DFT results

Within r²SCAN, an O atom (bonded to 3 Zn; to 4 Zn without the defect; 1.71 Å from the defect) at interstitial H (charge +1; as a hydroxyl; nearest metals Zn at 2.4 Å, Zn at 2.4 Å, Zn at 2.6 Å, Zn at 2.8 Å and Zn at 2.8 Å) in amorphous Ga-Zn-O with Ga:Zn = 1:5 (remark: not checked against measurements; a learned potential made the glass; includes a lasting rearrangement of the glass; without the cell's charged background, about 0.2 eV higher per unit of positive charge; with the core hole its sign may differ) is found to have an initial-state O 1s core-level binding energy shift relative to the O average in the defect-free film of -0.09 eV and an initial-state O 1s core-level binding energy shift relative to the same atom in the defect-free structure of -0.18 eV.

Within ωB97M-V//ωB97X-D3(BJ), the gas-phase EI fragmentation Si₂H₄ + e⁻ → [SiH₂]⁺ + SiH₂ + 2e⁻ (parent molecule: disilene) (remark: not checked against measurements) is found to have a thermodynamic threshold energy at 0 K of 11.38 eV.